First-principles data

Compound & Symmetry & System & Method & Remark & Result \\
\hline
Si$_{0.5}$Ge$_{0.5}$(100)-2×1 with one H saturating the dangling bond of each dimer atom & - & etch step (*Ge)GeH3 → *GeH + GeH2(g) (GeH2 leaving; once the site has reacted with 2 H2), computational cell spanning 1.22 nm² in the surface plane & HSE06-D3(BJ)//r2SCAN+rVV10 & its k-points omit Γ, so the gap may be too wide; one random arrangement of the alloy; the saddle covers only part of the step & calculated gap of the thin slab with its surface states (at the transition state) 2.15 eV \\
α-AlF$_{3}$(01$\bar{1}$2) + 1 AlF$_{3}$ & - & ligand transfer F* + TiCl4 → Cl* + TiFCl3, which hands Cl to the added Al atom (originally bonded to 5 F; already with 2 Cl in place of as many F), simulation cell with a 1.92 nm² cross-section parallel to the surface & transition-state theory on HSE06-D3(BJ)//r2SCAN+rVV10 & r2SCAN+rVV10 missed its lab check on barriers; a higher saddle may lie on the way; a lower path may exist; other bonds change too; the barrier may be largely the molecule's release from another site; the products lie above the transition state & log10 of the rate constant of crossing the barrier in s⁻¹ (from the adsorbed state, 150 °C) 3.8; log10 of the rate constant of crossing the barrier in s⁻¹ (from the adsorbed state, 250 °C) 5.6; log10 of the rate constant of crossing the barrier in s⁻¹ (from the adsorbed state, 350 °C) 6.8 \\
extra W atom in amorphous SiOₓ with x = 1.5 & - & total charge +2, E$_{F}$ halfway between the band edges, sample mean over cells with the metal at each cell's lowest-energy site & HSE06 on r2SCAN geometries & not checked against measurements; the glass is a bond-switching model; the glass settled further in some cells & solution energy (against a free W atom) -0.63 eV \\
N at the Σ3 (112)[1-10] symmetric tilt grain boundary (coherent twin) in bcc W & - & interstitial, 1.36 solute atoms per nm² & r2SCAN + Landauer transport & this method missed its lab check on pure metals' clean boundaries; the functionals differ widely on the added resistance; may not be converged & specific resistance added to the clean boundary's 0.059 fΩ m²; specific resistance 1.05 fΩ m²; mean electron reflection probability 46.9 %; Landauer conductance per area 0.4452 ×10¹⁵ S/m² \\
CoO bulk phase & Fm-3m & etch reaction CoO(s) + 2 HCl(g) + 2 PMe3(g) → CoCl2(PMe3)2(g) + H2O(g) & RPBE//r2SCAN+rVV10 & only r2SCAN+rVV10 has a lab check's verdict; another spin state is close in energy & overall reaction energy per atom removed -2.60 eV \\
otherwise H-covered Si(110) & - & reaction SnH3* + H* → SnH2* + H2(g) (elimination from an adsorbed fragment; the group's H leaves with the other site's H) at two bonded surface atoms (Si-SnH3 and Si-H), 1.25 nm² cell & HSE06-D3(BJ)//r2SCAN+rVV10 with a CCSD(T) cluster correction & not checked against measurements & activation barrier 2.21 eV \\
amorphous In-Ga-Zn oxide (In:Ga:Zn = 2:3:1) & - & In atom (with a share of the trapped electrons; neighbours O at 2.21, 2.26, 2.50 and 2.52 Å; nearest metal In at 2.91 Å; 2.82 Å from the defect) at interstitial H (charge -1; as a hydroxyl; nearest metals Ga at 2.3 Å, Ga at 2.3 Å, Ga at 2.7 Å, In at 2.8 Å and In at 2.9 Å) & r2SCAN ΔSCF & not checked against measurements; a learned potential made the glass; metals trap two of the electrons, and in HSE06 such forms are almost never as stable as charge +1; without the cell's charged background, about 0.2 eV higher per unit of positive charge & core-level In 3d binding-energy shift (relative to its element's mean in the defect-free film) -0.29 eV \\
5 Ti(CH$_{3}$CH(CH$_{3}$)O)4 + 3 Si$_{2}$H$_{6}$ → Ti$_{5}$Si$_{3}$ + 20 CH$_{3}$C(CH$_{3}$)O + 13 H$_{2}$ + 3 SiH$_{4}$ (Ti$_{5}$Si$_{3}$ solid, all other species gaseous) & - & - & rev-vdW-DF2 & this method missed its lab check, putting depositions too far uphill & electronic reaction energy 28.99 eV; reaction free energy with each gas at 1 bar (200 °C) 5.28 eV; reaction free energy with each gas at 1 bar (300 °C) 1.10 eV; reaction free energy with each gas at 1 bar (400 °C) -3.07 eV \\
amorphous Ga-Zn oxide (Ga:Zn = 1:5) & - & O atom (bonded to 1 Ga and 2 Zn; 3.50 Å from the defect) at an O vacancy with one H 2.3 Å away (charge -1; as H on metal; the missing O was bonded to 2 Ga and 1 Zn; the metals nearest to the vacant site are Ga at 1.6 Å, Ga at 1.8 Å, Zn at 2.5 Å, Zn at 2.9 Å and Zn at 3.3 Å) & r2SCAN meta-GGA & not checked against measurements; a learned potential made the glass; metals trap two of the electrons, and in HSE06 such forms are almost never as stable as charge +1; without the cell's charged background, about 0.2 eV higher per unit of positive charge; with the core hole its sign may differ & initial-state O 1s binding-energy shift (relative to its element's mean in the defect-free film) 0.18 eV; initial-state O 1s binding-energy shift (relative to the same atom without the defect) 0.35 eV \\
interstitial H near the interface of amorphous La2O3 on amorphous SiO2 & - & 4.0 Å into the amorphous La2O3 from interface 1, bonded to 1 O at charge +2, bonded to 2 La at charge -1 & HSE06 hybrid DFT & one site in one model; its depth differs with its charge & net spin moment (charge state -1) 0.00 μB; length of the H atom's shortest bond, to La (charge state -1) 2.537 Å; intrinsic atomic orbital (IAO) charge of the H atom (charge state -1) -0.33 e \\
Ag solute occupying a host-atom site in the Σ5 (310)/[001] symmetric tilt GB of fcc Cu & - & one Ag atom per 0.20 nm² of GB area, tension normal to the GB at 0 K, lateral lattice parameters fixed, 40-site bicrystal, minimum width 3.6 Å, GB spacing 12 Å, strain relative to the length of the clean bicrystal & r2SCAN meta-GGA & - & distance between the Cu-Cu neighbours that the load stretches most (at the highest stress) 3.27 Å; radius of the largest void, to the nearest nucleus (at the highest stress) 2.2 Å; largest lateral slip between neighbouring atoms (at the highest stress) 0.4 Å \\
Ge$_{4}$Se$_{3}$S & P$\bar{1}$ & molybdenum substitutional on germanium, ordered alloy, Wyckoff position 2i with 1 S and 2 Se neighbors at an average distance of 2.53 Å & HSE06 hybrid DFT & - & highest stable charge 1 e \\
P on Si's site with added H near the interface of SiO2 on the polar faces of 4H-SiC & - & 3.2 Å into the 4H-SiC from interface 1, the Si face, (0001), of 4H-SiC against SiO2 & HSE06 hybrid DFT & one site in one model; shallow levels aren't counted; the passivant doesn't stay bonded at the defect & stable charge with the Fermi level at the VBM of 4H-SiC 2 e; stable charge with the Fermi level at the CBM of 4H-SiC 0.00 e \\
AlSc & Pm$\bar{3}$m & free-standing 0.6 nm diameter [100] nanowire, 5 atoms per unit cell, composition Al$_{3}$Sc$_{2}$, T = 300 K, transport along the wire axis & PBEsol on rescaled r2SCAN geometries & not checked against measurements; functionals differ widely on its moments & ballistic conductance 2.86 G₀; ballistic conductance per cross-sectional area 0.792 ×10¹⁵ S/m²; ratio to the bulk's ballistic conductance per area 2.13; ratio to the bulk's conductivity (at the same constant relaxation time) 1.42; share of the ballistic conductance in the majority spin channel 42 % \\
initially bare InP(110), after adsorbing 16.3 O per nm² & - & 1.47 nm² cell & r2SCAN+rVV10 & a rebuilt layer, which a real surface needn't reach & mean Bader charge (added O bonded to 1 In and 1 P) -1.47 e; mean O-P bond length (added O bonded to 1 In and 1 P) 1.534 Å; mean O-In bond length (added O bonded to 1 In and 1 P) 2.078 Å \\
GaSb (F-43m) with Mg on 1.56% of the Ga sites (2.7×10²⁰ cm⁻³) & - & periodic array of neutral dopants, at the undoped r2SCAN+rVV10 lattice, no spin-orbit coupling & TASK on r2SCAN geometries & not checked against measurements & number of free holes per dopant 1 \\